With HSE06 on r2SCAN+rVV10 geometries, we obtain for antipolar orthorhombic (Pbca) ZrO2 with uncompensated vacancies on 3.12% of the O sites (clamped to the polar phase's (001) plane at +2% biaxial strain, in its own lowest orientation, Zr32O62 cell) (remark: not checked against measurements) an offset of the highest occupied level from that of the polar Pca2_1 film, aligned at the anions of 0.13 eV and a conduction-band-minimum shift from the polar Pca21 film's value, anion-aligned of -0.21 eV.
Calculations on InGaZnO4:Sc (R3m, 11.1% substitution on the Zn site, [Sc] = 1.4×10²¹ cm⁻³) (crystal with Ga and Zn in separate layers, periodic array of neutral dopants, at the undoped r2SCAN lattice, no spin-orbit coupling) with HSE06 on r2SCAN geometries (remark: this method missed its lab check) yield an EF − EV of 4.366 eV, an absorption-edge blueshift of 1.383 eV, an electron Drude effective mass of 0.449 mₑ and a plasma energy Ep without background dielectric screening of 2.05 eV.
With r2SCAN+rVV10, we obtain for a parallel bilayer of Bi2Te3 in AbCaB AbCaB stacking (sites lettered from the bottom, anions in capitals) (remark: not checked against measurements) an energy relative to AbCaB CaBcA stacking of 24.40 meV per unit cell.
Calculations on the Mo/o-Hf0.5Zr0.5O2/Mo stack in short circuit ((001)-oriented Pca2_1 film, (110)-oriented metal) (8 cation planes thick, ordered alloy, bcc Mo strained to fit the film, abrupt single-domain model, polarization counted from cubic fluorite, with W in place of all the outermost cations and 1 O added for each outermost cation at its top interface) with PBEsol on r2SCAN+rVV10 geometries (remark: not checked against measurements) yield an average electron barrier of the two contacts, poled up minus poled down of -0.33 eV.
With LAK on r2SCAN geometries, we obtain for Cd-site-doped CdTe (F-43m) with 4.5×10²⁰ Cu atoms per cm³ (3.12% of that sublattice) (periodic array of neutral dopants, at the undoped r2SCAN+rVV10 lattice, no spin-orbit coupling) (remark: not checked against measurements) a p/NA of 1.
Calculations on the etch step *Ga + *OH + HF(g) + HF(g) → *Ga-F + HF(g) + H2O(g) (HF turning OH into H2O, with a second HF as the proton's relay) on hydroxyl-covered β-phase Ga2O3(010), terminal OH 5.8 nm⁻², bridging OH 5.8 nm⁻² (1.37 nm² cell) with RPBE//r2SCAN+rVV10 (remark: not checked against measurements) yield a pre-reaction coadsorption energy of the two molecules (negative values indicate binding) of -0.84 eV, a ΣE(isolated products) − ΣE(isolated reactants) of 0.02 eV, an overall reaction energy at the best site identified (reactants and products both separated) of -0.50 eV and an adsorbed product complex energy with respect to the isolated reactants of -1.09 eV.
With HSE06 (partly with r2SCAN force constants) + T-matrix and Boltzmann transport, we obtain for the point defect Cr_Sn in cassiterite (SnO2) (neutral, 2 unpaired electrons, 1e20 defects/cm³) (remark: the same calculation in r2SCAN missed its lab check; leaves out scattering by the defect's spin or reorientation) an average phonon-defect relaxation rate 1/τ at 1.5 THz, mass mismatch only of 0.23 ns⁻¹, an average phonon-defect relaxation rate 1/τ at 2 THz, mass mismatch only of 0.78 ns⁻¹, an average phonon-defect relaxation rate 1/τ at 3 THz, mass mismatch only of 4.8 ns⁻¹, an average phonon-defect relaxation rate 1/τ at 4 THz, mass mismatch only of 22 ns⁻¹, an average phonon-defect relaxation rate 1/τ at 6 THz, mass mismatch only of 45 ns⁻¹ and an average phonon-defect relaxation rate 1/τ at 8 THz, mass mismatch only of 32 ns⁻¹.
With HISS, we obtain for an As dangling bond (backed by two Ga) with added NH2 near the interface of Al2O3 on As-terminated GaAs(001) (0.7 Å into the GaAs from interface 1, the upper As-terminated (001) face of GaAs against Al2O3) (remark: one site in one model; the site was built around H, so may be tight; a lower structure may be missing; the passivant also bonds to other atoms; a nearby site is lower; a lower state of another sort isn't counted; not checked against measurements) a passivation energy with atoms taken from or released to N2 and H2 molecules, EF at mid-gap of GaAs (negative exothermic) of -0.97 eV and a passivation energy ΔE_pass with NH3 as precursor and 1/2 H2 as by-product (negative = exothermic), EF at midgap of GaAs of 0.26 eV.
Calculations on Ta–O bond cleavage in TaO(OH)2-OTaO(OH)2 (a cluster model of Ta2O5) by F⁻ in aqueous solution (4 further explicit waters, etchant at 1 mol/L, a path on which the metal first binds the new group) with ωB97M-V/SMD//B3LYP-D4 (remark: this method missed its lab check; the metal has fewer neighbors than in many solids, so may react far more easily than its film; the metal may hold too few waters; ωB97M-V's barriers on metals are below measured ones; forms with a further bridge, which can be much lower, were left out) yield a gas-phase electronic energy component of the Gibbs free energy of activation at 25 °C of 78.3 kJ mol⁻¹, a continuum solvation term of the activation Gibbs energy ΔG‡ at 25 °C of -16.7 kJ mol⁻¹, a zero-point energy contribution to the Gibbs free energy of activation at 25 °C of -3.0 kJ mol⁻¹, a finite-temperature enthalpy correction to the Gibbs free energy barrier (without ZPVE) at 25 °C of -1.2 kJ mol⁻¹ and an entropy term (-TΔS) of the free energy barrier at 25 °C of 1.4 kJ mol⁻¹.
Calculations on a Zn atom (bonded to 4 O; 2.20 Å from the defect) at interstitial H (charge -1; as a hydroxyl; nearest metals Zn at 2.2 Å, Zn at 2.4 Å, Ga at 2.4 Å, Zn at 2.7 Å and Zn at 2.8 Å) in amorphous phase of In-Ga-Zn-O with 1:3:6 cation stoichiometry with DFT-r2SCAN (remark: such values missed their lab check; a learned potential made the glass; metals trap two of the electrons, and in HSE06 such forms are almost never as stable as charge +1; includes a lasting rearrangement of the glass; the sign means little, as η is near 1) yield a C_Q (e²qQ/h) of ⁶⁷Zn of -17.9 MHz and an asymmetry parameter of the nuclear quadrupole interaction of 0.96.
With DFT-r2SCAN, we obtain for the B_Si–La_Hf center in hafnon (HfSiO4) (in its lowest form at each charge) (remark: the pair may not be bound; not checked against measurements) a lowest eigenvalue of the elastic dipole tensor in charge state -2, with the Fermi level at the VBM (positive for lattice expansion) of 15.7 eV, an intermediate principal value of the elastic dipole tensor (positive = expansive) for charge state -2, Fermi level at the VBM of 18.2 eV and a highest principal component of the elastic dipole tensor, P_max (charge state -2, Fermi level at the valence band maximum, positive for expansion of the host) of 18.6 eV.
Calculations on a recoiling Al atom in aluminum arsenide AlAs in F-43m (bonded to 4 As, 144-atom cell at 0 K, kicked about 3° off [-1-1-1], 68° from pointing at a bonded neighbour, on a line that passes 2.1 Å from the As atom 4.2 Å ahead) with r2SCAN molecular dynamics (remark: not checked against measurements) yield a stored energy E_stored of the relaxed displacement damage from a primary knock-on atom of 9.09 eV of 5.43 eV and a stored energy E_stored of the relaxed displacement damage from a primary knock-on atom of 9.95 eV of 5.43 eV.
With rev-vdW-DF2, we obtain for MoF5 adsorbed on Mo(110) precovered with 10.7 Si per nm² (1.12 nm² cell) (remark: this method missed its lab check on clean surfaces; a ligand has nearly left the adsorbed molecule) an E_ads (negative if bound) of -2.44 eV.
With r2SCAN+rVV10 on rev-vdW-DF2 geometries, we obtain for an ordered monolayer of the aminosilane C16H21NSi (O-H* + R-SiMe2(NMe2) → O-SiMe2R* + HNMe2, R = biphenyl-4-yl) on hexagonal 4H-SiC(0001) with one OH per top-layer Si (3.05 molecules per nm², 2 per cell) (remark: not checked against measurements; on the hexagonally stacked one of this polytype's two terraces) a SAM formation energy per molecule vs the unfunctionalized surface and gas-phase precursor (negative if exothermic) of -0.43 eV.
With DFT-PBEsol, we obtain for the band of the bend of OH bonded to Si (mixed with the antisymmetric Si-O stretch of OH bonded to Si; the 2nd highest in wavenumber of 3 such; one mode per cell) at the reacting site after the step (O)2Hf(NEtMe)2* + H2O → (O)2Hf(NEtMe)(OH)* + HNEtMe (earlier: Hf(NEtMe)4 binds at O-H and loses NEtMe as HNEtMe, then the grafted group loses NEtMe as HNEtMe to another O-H) on amorphous SiO2 with 4.1 OH per nm² (1.5 nm² cell) (remark: not checked against measurements; one small patch, and a learned potential made the glass; the product may have lower forms) a per-cell infrared absorption intensity for light polarized normal to the surface of 8.9 km/mol.
Calculations on a surface Zr atom (bonded to 6 O, and to F of the adsorbate; 0.8 Å below the adsorbate-free surface's top heavy atom; one of 2 alike) beside intact adsorbed ClF3 on bare, unpassivated (-111) surface of the monoclinic polymorph of ZrO2 (coverage 0.75 per nm²) with r2SCAN+rVV10 (remark: at best metastable, as a reacted form is lower) yield a length of the shortest zirconium–oxygen bond of 1.99 Å, a d_max(Zr–O) of 2.42 Å and a bond length between surface Zr and adsorbate F of 2.30 Å.
With DFT-HSE06, we obtain for the point defect Pb_Al in scandium aluminum nitride ScAl7N8 in Cm (an ordered alloy, on the 2a site with 4 N neighbours at a mean 1.91 Å) a distance between Pb and its nearest neighbor N in the +1 charge state of 2.09 Å, an off-centre displacement of the Pb atom at charge +1 of 0.02 Å, a distance between Pb and its nearest neighbor N in the 0 charge state of 2.19 Å, an off-centre displacement of the Pb atom at charge 0 of 0.07 Å, a distance between Pb and its nearest neighbor N in the -1 charge state of 2.26 Å and an off-centre displacement of the Pb atom at charge -1 of 0.07 Å.
Calculations on a free-standing 1.38 nm thick (010) film of palladium silicide PdSi in Pnma (8 atomic layers, 300 K, current along [100], by projection on atomic spheres) with DFT-r2SCAN yield a ballistic conductance projected onto layer 1 from the top (Pd + Si), normalized to the total of 16.2 %, a ballistic conductance projected onto layer 2 from the top (Pd + Si), normalized to the total of 12.1 %, a ballistic conductance projected onto layer 3 from the top (Pd + Si), normalized to the total of 10.9 % and a ballistic conductance projected onto layer 4 from the top (Pd + Si), normalized to the total of 10.8 %.
With DFT-PBEsol, we obtain for SrZrO3 (perovskite, 8 f.u. cell, 1 Mg in place of Sr) (stress-free, space group Pm, pseudocubic axes a ≤ b ≤ c, single domain at 0 K and fixed strain) (remark: the same calculation in r2SCAN+rVV10 missed its lab check; the cell is polar, so this may be a frozen ferroelectric's response) an average static dielectric constant of 32.7, an εa(0) of 33.1, a b-axis static k value of 33.9 and a zero-frequency relative permittivity for E ∥ c of 31.3.
With DFT-r2SCAN, we obtain for an O atom (bonded to 2 In and 2 Zn; 3.70 Å from the defect) at an O vacancy (charge +2; the missing O was bonded to 3 In; nearest metals In at 1.9 Å, In at 2.2 Å, In at 2.5 Å, In at 3.0 Å and In at 3.2 Å) in amorphous indium zinc oxide with an atomic In:Zn ratio of 2:1 (remark: not checked against measurements; a learned potential made the glass; without the cell's charged background, about 0.2 eV higher per unit of positive charge; with the core hole its sign may differ) an initial-state chemical shift of the O 1s binding energy from its mean in the defect-free film of 0.64 eV and an O 1s BE shift (initial state only, same atom, defective minus pristine) of 0.01 eV.
With RPBE, we obtain for fcc Au with Sn in place of Au at its Σ7 (321)[-111] symmetric tilt grain boundary (one Sn atom per 0.32 nm² of boundary, pulled along its normal at 0 K with the lateral lattice held, 44-site bicrystal 5.1 Å across at its narrowest with boundaries 12 Å apart) (remark: not checked against measurements) a segregation-induced change in ideal GB tensile strength relative to the clean GB of -23.2 %.
With PBEsol ΔSCF on r2SCAN+rVV10 geometries, we obtain for a surface Al atom (bonded to 3 O, and to O of the adsorbate; 0.2 Å below the adsorbate-free surface's top heavy atom) beside intact adsorbed EtOH on Al2O3 (amorphous, bare surface) (coverage 0.90 per nm²) (remark: one small patch, and a learned potential made the glass; its calibration, in a metal, may not carry over; at best metastable, as a reacted form is lower) a BE(Al 2p3/2) relative to E_vac of the surface prior to adsorption (single-line experimental calibration) of 79.35 eV.
With DFT-r2SCAN, we obtain for the C_As–Si_B center in zinc-blende BAs (charge 0, C3v symmetry, local vibrational mode: the 8th highest of 9, 2-fold degenerate, in a phonon gap) a fraction of the mode's kinetic energy on an As atom 2.33 Å from the defect's Si (2nd largest fraction among 3 such atoms) of 0.03 and a kinetic energy distribution (KED) fraction for the 3rd most contributing of 3 As atoms located 2.33 Å from the defect Si of 0.03.
Calculations on the band of the bend of OH bonded to three La (mixed with the bend of OH bonded to Hf and La; the 2nd highest in wavenumber of 4 such; one mode per cell) at the reacting site after the step O-H* + O-HfCl3* → (O)2HfCl2* + HCl (earlier: HfCl4 binds at O-H and loses Cl as HCl) on hydroxylated hexagonal La2O3(0001) at a coverage of 10.0 OH per nm² (1.2 nm² cell) with rev-vdW-DF2 (remark: such values missed their lab check in r2SCAN+rVV10; one of several forms of this termination; the product may have lower forms) yield a ν̃_harm of 755 cm-1.
Calculations on CCO adsorbed on Al/Cu-terminated η2-CuAl(001) (axes b < c < a) with rev-vdW-DF2 yield a net adsorbate charge (Bader partitioning of the electron density) of -1.67 e, a Δφ on adsorption at 1.23 nm² per adsorbate of 0.32 eV and a top harmonic vibrational frequency of the adsorbed species of 1935 cm-1.
With transition-state theory on ωB97M-V//r2SCAN+rVV10, we obtain for the ligand transfer O* + CF4 → O-CF3* + F*, which hands F to a top Ti atom (originally bonded to 5 O) on clean anatase TiO2(101) (1.55 nm² cell) (remark: not checked against measurements) a base-10 logarithm of the forward rate per unoccupied site in s⁻¹, from the gas at 1 Torr, 150 °C of -25.9, a base-10 logarithm of the forward rate per unoccupied site in s⁻¹, from the gas at 1 Torr, 250 °C of -20.5, a base-10 logarithm of the forward rate per unoccupied site in s⁻¹, from the gas at 1 Torr, 350 °C of -16.8, a log10 of the rate constant (s⁻¹) from the adsorbed state at 150 °C of -18.8, a log10 of the rate constant (s⁻¹) from the adsorbed state at 250 °C of -12.8 and a log10 of the rate constant (s⁻¹) from the adsorbed state at 350 °C of -8.8.
With ωB97M-V//ωB97X-D3(BJ), we obtain for the product complex for the gas-phase ligand-exchange reaction RuOF4 + Al(CH3)2Cl → RuOClF3 + Al(CH3)2F (singlet) (remark: not checked against measurements) a ΔH_298 with respect to the isolated reactants of -161.0 kJ mol⁻¹.
With optB88-vdW//rev-vdW-DF2, we obtain for the reaction Rh(hfac)(CO)2* → Rh(CO)2* + hfac* on Rh(111) precovered with 10.2 Si per nm² (1.57 nm² cell, hfac: hexafluoroacetylacetonate) (remark: the same calculation in rev-vdW-DF2 missed its lab check on clean surfaces' barriers) an apparent activation barrier, referenced to the gas-phase reactant of -2.87 eV.
With LAK on r2SCAN geometries, we obtain for a Ga atom (bonded to 5 O at 1.92 to 1.95 Å) in amorphous phase of In-Ga-Zn-O with 3:2:1 cation stoichiometry (defect-free, quenched sample 3) (remark: such values missed their lab check; a learned potential made the glass) a ⁷¹Ga quadrupolar coupling constant C_Q of 12.9 MHz.
Calculations on the gas-phase dissociative electron attachment e⁻ + Sc(vinyl)3 → Sc(vinyl)2 + C2H3⁻ with B2GP-PLYP-D3(BJ)//ωB97X-D3(BJ) (remark: not checked against measurements) yield a thermochemical threshold Eth(0 K) of 3.09 eV.
With DD-PBE0 on HSE06 geometries, we obtain for the Ge_Ga–F_i center in wurtzite GaN in P63mc (charge +1, spin 1/2, about C1 symmetry, nucleus: Ga with 4 N at 1.89 to 1.95 Å, 1.89 Å from the atom with the most spin) (remark: this charge is never the stable one) a nuclear quadrupole coupling constant (NQCC) of gallium-69 of 18.0 MHz and a net unpaired spin inside the atomic Voronoi polyhedron of -0.003 electrons.
Calculations on an O atom (bonded to 4 In; 3.94 Å from the defect) at an O vacancy holding two H (charge 0; as two H on metals; the missing O was bonded to 4 In; nearest metals In at 2.1 Å, In at 2.2 Å, In at 2.3 Å, In at 2.4 Å and Ga at 3.2 Å) in amorphous In-Ga-Zn oxide (In:Ga:Zn = 4:1:1) with HSE06 on r2SCAN geometries (remark: such values missed their lab check; a learned potential made the glass) yield an oxygen-17 quadrupolar coupling C_Q of 1.77 MHz.